DFT results

* reaction TiCpCl2* → TiCl2* + (Cp)* on Si/Ti-terminated C54-TiSi2(131) (axes a < b < c): rev-vdW-DF2 (remark: this method missed its lab check; the barrier may be too low, as DFT didn't follow the whole path; a much lower path may exist; DFT didn't follow the whole path) activation barrier from the adsorbed reactant 1.24 eV